Calculated properties

compound, case, functional, remark, "log10 k at 100 °C (high-pressure limit, k in cm³ molecule⁻¹ s⁻¹)", "log10 k at 200 °C (high-pressure limit, k in cm³ molecule⁻¹ s⁻¹)", "log10 k at 300 °C (high-pressure limit, k in cm³ molecule⁻¹ s⁻¹)", "log10 k at 400 °C (high-pressure limit, k in cm³ molecule⁻¹ s⁻¹)"
gas-phase protolysis of the antimony complex Sb(N(CH₃)₂)3 by N₂H₄ to give Sb(N(CH₃)₂)2(NH₂NH) + HN(CH₃)₂, -, transition-state theory with Eckart tunneling on ωB97M-V//ωB97X-D3(BJ), "this method missed its lab check on rates; part of the path wasn't followed, so the barrier may be higher", -24.1, -22.2, -20.9, -19.9
gas-phase protolysis Pt(CH2CHCH2)2 + CH3C(O)OH → Pt(CH2CHCH2)(CH3C(O)O) + CH3CHCH2, -, transition-state theory with Eckart tunneling on PW6B95-D3(BJ)//ωB97X-D3(BJ), "the same calculation in ωB97M-V missed its lab check on rates; part of the path wasn't followed, so the barrier may be higher", -22.7, -21.1, -20.0, -19.3
gas-phase reaction WCl5 + cyclo[OSiH2OSiH2OSiH2OSiH2] → W(OSiH2OSiH2OSiH2OSiH2Cl)Cl4, second reactant: a molecular model of a siloxane ring of four Si; surface modeled: silica, transition-state theory with Eckart tunneling on PBE0-D3(BJ)//ωB97X-D3(BJ) (ωB97X-V for some structures), not checked against measurements; strong spin-orbit coupling is left out, -20.2, -19.3, -18.6, -18.1
protonolysis channel of the gas-phase Al(CH₃)₂Cl + CH₃CH(CH₃)OH reaction leading to Al(CH₃CH(CH₃)O)(CH₃)Cl + CH₄, -, transition-state theory with Eckart tunneling on r2SCAN-D4//ωB97X-D3(BJ), "the same calculation in ωB97M-V missed its lab check on rates; overstated, as the saddle lies below the reactants", -10.1, -11.2, -11.9, -12.4